DFT results

HSE06 run on rubidium zinc iodide (RbZnI3) (C2/m, monoclinic) finished: minimum distance between any two atoms = 2.581 Å
r2SCAN run on Nb3Al8 (C2/m) finished: minimum distance between any two atoms = 2.696 Å